First-principles data

Task: estimate the optB86b-vdW result for a sheet of HfSTe in P3m1 (1 layer).
Answer: calculated band gap 0.00 eV

Q: What does MEAM (force field) give for CoNiAl2 in Pmma, #51?
A: The K0 is 161 GPa.

Q: What does PBEsol+D3(BJ) give for ordered In0.4Ga0.2Al0.4P0.2As0.8 in Cm, #8 (remark: doubtful: it includes the strain energy of another functional's geometry)?
A: The heat of formation is -0.23 eV atom⁻¹.

Task: estimate the DFT (PBEsol) result for a TaW2N3(10-10) slab in P-62m, #189 (4.3 Å thin film).
Answer: WF 4.40 eV